[HSE06 on r²SCAN geometries] low-density a-InGaZnO4 (ρ = 5.53 g/cm³), In atom (bonded to 6 O; 3.09 Å from the defect) at interstitial H (charge -1; as a hydroxyl; nearest metals Zn at 2.6 Å, In at 2.8 Å, Ga at 2.9 Å, Ga at 2.9 Å and In at 3.1 Å) (remark: such values missed their lab check, which had only other elements; a learned potential made the glass; it may ionize in a larger cell; metals trap two of the electrons, and in HSE06 such forms are almost never as stable as charge +1): quadrupole coupling C_Q of ¹¹⁵In = -156 MHz
[ωB97X-D3(BJ)] gaseous SnCl2Br, name: bromodichlorotin: Sn-Cl distance (center to ligand) = 2.317 Å, Sn-Br distance = 2.458 Å, Br-Sn-Cl angle = 108 degrees, Cl-Sn-Cl angle = 106 degrees
[RPBE] diffusion of the interstitial O along the Σ5 (310)[001] symmetric tilt grain boundary in CsCl-type IrAl (remark: not checked against measurements): segregation energy from the same defect in bulk IrAl (negative if bound) = -2.85 eV
[CCSD(T)//ωB97X-D3(BJ)] removal of one hydrogen atom from an isolated NH2OH molecule to leave H2NO, parent molecule: hydroxylamine (remark: not checked against measurements): bond dissociation energy at 0 K = 3.27 eV